{"formula": "CH2 on Ru(10-15) with 7.4 preadsorbed CH3 per nm²", "case": "supercell area of 1.35 nm²", "xc": "rev-vdW-DF2", "minimum adsorbate–surface C–Ru distance [Å]": 2.06, "minimum adsorbate–surface H–Ru distance [Å]": 1.90, "largest C-H bond length inside the adsorbate [Å]": 1.19}